Simulation summary

At the DFT-LDA level, orthorhombic Hf3NiIr2Cu3Al3 (No. 44) (remark: doubtful: it includes the strain energy of another functional's geometry) shows a ΔE_mix vs. F-43m HfIrCuAl and F-43m HfNiCuAl of 2.387 meV/atom.